Calculated properties

YZr<sub>4</sub>Co<sub>5</sub> [P4/mmm] / DFT (r2SCAN) / reflectance at a wavelength of 450 nm 51 % / reflectance at a wavelength of 550 nm 48 % / reflectance at a wavelength of 633 nm 45 % / reflectance at a wavelength of 650 nm 45 %